First-principles data

cubic Sc2O3 (Ia-3, cubic), pair made of an O vacancy defect and a Sc vacancy defect (Vac_O–Vac_Sc), charge -3, on the Sc site with 6 O at 2.12 Å, atom: Sc with 5 O at 2.06 to 2.22 Å, 2.1 Å from the defect | HSE06 ΔSCF on r2SCAN geometries (remark: such values missed their lab check, which had only other elements) | Sc 2p core-level shift relative to the same site in the perfect crystal -2.79 eV | Sc 2p BE shift referenced to the mean over Sc sites in the pristine host -2.82 eV
HfZrO4 (Pc), Sc on Hf's site next to interstitial H, polar orthorhombic phase, Hf and Zr in alternate (001) planes, charge 0, atom: Sc with 7 O at 2.10 to 2.27 Å and 1 H at 2.37 Å, part of the defect | r2SCAN ΔSCF (remark: such values missed their lab check, which had only other elements) | Sc 2p core-level binding energy shift relative to substitutional Sc on the Hf site in charge state -1 0.19 eV | initial-state term of ΔE_B(Sc 2p) (reference: Sc on the Hf site, defect charge -1) 0.16 eV | final-state relaxation contribution to the Sc 2p BE shift (reference: Sc on the Hf sublattice at charge -1) 0.03 eV
2H-AlN, pair made of Mg replacing Al and Sc replacing Al (Mg_Al–Sc_Al), charge -1, atom: Sc with 4 N at 2.00 to 2.09 Å, part of the defect | r2SCAN ΔSCF (remark: such values missed their lab check, which had only other elements) | Sc 2p core-level binding energy shift relative to substitutional Sc on the Al site in charge state 0 -0.66 eV | initial-state term of ΔE_B(Sc 2p) (reference: Sc on the Al site, defect charge 0) -0.66 eV | final-state relaxation contribution to the Sc 2p BE shift (reference: Sc on the Al sublattice at charge 0) 0.00 eV
4H-SiC (P63mc), N on C's site next to Sc on Si's site, 4H polytype, charge 0, on the C site with 4 Si at 1.88 to 1.90 Å and the Si site with 4 C at 1.88 to 1.89 Å, atom: Sc with 3 C at 2.10 to 2.14 Å and 1 N at 2.11 Å, part of the defect | PBEsol ΔSCF on r2SCAN geometries (remark: such values missed their lab check, which had only other elements) | Sc 2p core-level binding energy shift relative to substitutional Sc on the Si site in charge state -1 0.88 eV
m-HfO2, pair made of Sc replacing Hf and Y replacing Hf (Sc_Hf–Y_Hf), charge 0, atom: Sc with 7 O at 2.06 to 2.29 Å, part of the defect | HSE06 ΔSCF on r2SCAN geometries (remark: such values missed their lab check, which had only other elements) | Sc 2p core-level binding energy shift relative to substitutional Sc on the Hf site in charge state -1 0.31 eV